DFT results

MnP₂S₈ (space group P-1)
functional: r2SCAN+rVV10 shifted to the HSE06 gap
principal index of refraction at λ = 589 nm with vibration direction 32° from c: 2.65
refractive index for 589 nm light polarised at an angle of 21° to the b-axis: 2.81
589 nm refractive index along an indicatrix axis inclined at 29° to a: 3.63

BiLaSe₃ (space group Cmcm)
functional: r2SCAN shifted to the HSE06 gap+SOC
real part of the refractive index for E ∥ a at 589 nm: 4.52
refractive index along the b axis at 589 nm: 4.70
n_c(589 nm): 3.75

Ag₃RbCs₂P₂ (space group R-3m)
functional: r2SCAN+rVV10 shifted to the HSE06 gap
ordinary-ray index of refraction at a wavelength of 589 nm: 3.14
n_c(589 nm): 2.90

Co₂TeO₃ (space group C2/c)
functional: r2SCAN+U shifted to the HSE06 gap
principal index of refraction at λ = 589 nm with vibration direction 17° from c: 2.23
refractive index along the b axis at 589 nm: 2.55
589 nm refractive index along an indicatrix axis inclined at 15° to a: 2.81

AlBa₂SbTe₅ (space group Pnma)
functional: r2SCAN+rVV10 shifted to the HSE06 gap
real part of the refractive index for E ∥ a at 589 nm: 3.52
refractive index along the b axis at 589 nm: 3.78
n_c(589 nm): 3.54

K2UO4 (space group I4/mmm)
functional: r2SCAN shifted to the HSE06 gap
ordinary-ray index of refraction at a wavelength of 589 nm: 1.87
n_c(589 nm): 1.88

Fr₂P₂S₆ (space group Immm)
functional: r2SCAN+rVV10 shifted to the HSE06 gap
real part of the refractive index for E ∥ a at 589 nm: 2.15
refractive index along the b axis at 589 nm: 1.94
n_c(589 nm): 2.14

C₃H₅F₅N₂O₂V₂ (space group P2₁)
functional: r2SCAN+rVV10 shifted to the HSE06 gap
589 nm refractive index along an indicatrix axis inclined at 41° to a: 1.53
principal index of refraction at λ = 589 nm with vibration direction 14° from c: 1.65
refractive index along the b axis at 589 nm: 1.81

Mn₂MgNa₂O₆ (space group R-3)
functional: r2SCAN+U shifted to the HSE06 gap
ordinary-ray index of refraction at a wavelength of 589 nm: 2.24
n_c(589 nm): 1.98

C14H12N2S4 (space group P21/c)
functional: r2SCAN+rVV10 shifted to the HSE06 gap
principal index of refraction at λ = 589 nm with vibration direction 16° from c: 1.73
refractive index along the b axis at 589 nm: 2.03
589 nm refractive index along an indicatrix axis inclined at 15° to a: 2.08

CrSrRbF₆ (space group Imma)
functional: r2SCAN+U shifted to the HSE06 gap
real part of the refractive index for E ∥ a at 589 nm: 1.45
refractive index along the b axis at 589 nm: 1.48
n_c(589 nm): 1.48

Zn₂GeSe₄ (space group I-4)
functional: r2SCAN shifted to the HSE06 gap
ordinary-ray index of refraction at a wavelength of 589 nm: 2.96
n_c(589 nm): 2.99